DFT results

derived from HSE06, and from the study of self-trapping (r2SCAN, with the carrier's self-interaction removed), with any spin-orbit correction gives Na$_{12}$Nb$_4$O$_{15}$(O$_2$) (P1) a calculated energy gap, corrected for any spin-orbit coupling, minus the depth of the self-trapped hole (STH) state measured from the VBM of 1.63 eV.
r²SCAN gives the (10-11) surface of MnAuSe2 (P63/mmc) a specific surface energy of 0.39 J m-2.
HSE06+D3 predicts that WBSe$_2$S (R3m) has a V/N of 16.7 Å³/atom.
r²SCAN predicts that Al2SnSi2O8 (P-3) has a Wulff-averaged surface energy of 0.50 J m-2, a largest {hkl} Wulff area fraction of 57 %, a flatness of the crystal's equilibrium form of 3.13, a Wulff shape elongation of 1 and a formation energy of a 5-nanometer particle of -2.754 eV atom⁻¹.
r²SCAN gives Ti$_2$VC$_3$ (C2/m) a G of 209 GPa and a Young's modulus of 502 GPa.
r²SCAN gives NdCuS$_2$ (P2$_1$/c) a formation energy from the elements of -1.61 eV atom⁻¹.
r2SCAN+rVV10 predicts that Li$_2$MgGeSe$_4$ (I-42m) has a D$_{calc}$ of 3.74 g/cm^3, a ΔE vs. competing phases of 9 meV atom⁻¹ and an atomisation energy per atom of 3.52 eV atom⁻¹. Experimentally, Li2MgGeSe4 (orthorhombic) has a density of 3.686 g/cm³ (single crystal, 153 K, calculated from X-ray cell).
r²SCAN predicts that Re$_8$Al$_9$Ge$_7$ (P4mm) has a bulk modulus B of 206 GPa.
r2SCANh gives aluminum orthovanadate (AlVO$_4$) (P3$_1$21) a magnetic moment per atom of 0.00 Bohr magnetons per atom.
HSE predicts that Na2InGaGe4N8 (P1) has a calculated band-gap energy of 2.88 eV.
r2SCAN+rVV10 gives In15Se14 (R-3) a V/N of 30.8 Å³/atom.
the study of adsorption in HSE06 (starting from r2SCAN+rVV10's structures) predicts that the BaHfSe$_3$ (100) surface (Pnma) (slab: large) has an adsorption energy E$_{ads}$ of CO calculated with the HSE06 hybrid functional of -0.63 eV.
r²SCAN gives Bi2Ir3Te9 (Cmcm) a V/N of 29.6 Å³/atom.
r2SCAN+rVV10 gives the (001) surface of Li7VAs4 (C2/c) a specific surface energy of 0.72 J m-2.
r2SCAN+U+rVV10 gives Ni$_2$GeTc$_2$TeO$_{14}$ (P-31c) a formation energy from the elements of -1.46 eV atom⁻¹.
r²SCAN predicts that Ag$_{24}$Cd$_7$O$_{32}$ (I23) has a G of 18 GPa and a Young's modulus of 52 GPa.
r²SCAN predicts that Sr$_2$AlSi$_2$O$_6$N (P-42$_1$m) has a magnetic moment per atom of 0.00 Bohr magnetons per atom.
LDA gives Ti4Ta2Sn3C4 (P-6m2) a D$_{calc}$ of 8.84 g/cm^3, a ΔE vs. competing phases of -30 meV atom⁻¹ and a total density of states (TDOS) at E$_F$ of 0.36 per eV per atom.
r2SCAN+rVV10 predicts that Cu$_2$CdGeSe$_3$S (Cm) has a V/N of 21.9 Å³/atom.
r²SCAN gives Lu$_3$Bi(BO$_3$)$_4$ (R3) a formation energy from the elements of -2.97 eV atom⁻¹.
r²SCAN gives ZrO2 (C2/m) a G of 48 GPa and a Young's modulus of 133 GPa. Experimentally, ZrO2 (phase not stated) has a shear modulus of 95 GPa (ceramic, 298 K, dense, CaO-stabilised) and a Young's modulus of 190 GPa (298 K).
the RPA on the rivals' mixture (on r2SCAN's orbitals) predicts that ordered Zr$_{0.5}$Ti$_{0.5}$C (R-3m) has a RPA energy relative to competing phases of 40 meV atom⁻¹.
r²SCAN predicts that Sc$_2$PtIn (Fm-3m) has a G of 29 GPa and a Young's modulus of 79 GPa.
GGA-PBEsol gives Pt4Ge2SiB (P21) a D$_{calc}$ of 13.48 g/cm^3, a ΔE vs. competing phases of 87 meV atom⁻¹ and a total density of states (TDOS) at E$_F$ of 0.22 per eV per atom.
HSE gives NiSiTeO6 (P312) a calculated band-gap energy of 4.79 eV.
r²SCAN gives a neutral Ni vacancy in TaNiAl (F-43m) (Ni-rich) a formation energy E$_f$ of 3.48 eV.
r²SCAN gives Gd2SiO5 (P21/c) a D$_{calc}$ of 6.77 g/cm^3, a ΔE vs. competing phases of -39 meV atom⁻¹ and an atomisation energy per atom of 6.93 eV atom⁻¹. Measurements on it find a density of 6.7 g/cm³ (GSO scintillator).
r²SCAN predicts that AlTa$_4$S$_8$ (P6$_3$/mmc) has a D$_{calc}$ of 7.20 g/cm^3, a ΔE vs. competing phases of -18 meV atom⁻¹, an atomisation energy per atom of 5.81 eV atom⁻¹ and a total density of states (TDOS) at E$_F$ of 0.25 per eV per atom.
r2SCAN+rVV10 gives the Sb$_5$Se$_5$S$_2$ (201) surface (C2/m) a specific surface energy of 0.21 J m-2.
r²SCAN gives the PbGd$_{12}$In$_3$O$_{24}$ (11-20) surface (R-3) a specific surface energy of 1.19 J m-2.
r²SCAN gives Pd$_3$Pt$_3$Pb$_2$Si (P-62m) a G of 36 GPa and a Young's modulus of 99 GPa.
GGA-PBEsol predicts that the (210) surface of CsCl-type RuSi (Pm-3m) has a work function Φ of 4.75 eV.